Simulation summary

With r²SCAN on PBEsol geometries, we obtain for Zr randomly substituted for Al in CuAl₂ (I4/mcm) (2.9 defects per 100 lattice sites, i.e. 4% of the Al sublattice) (remark: many defects may have changed form on relaxing) an approximate percentage of the projected density of states at EF on Cu atoms of 50 %, an approximate percentage of the projected density of states at EF on Al atoms of 38 % and an approximate percentage of the projected density of states at EF on Zr atoms of 12 %.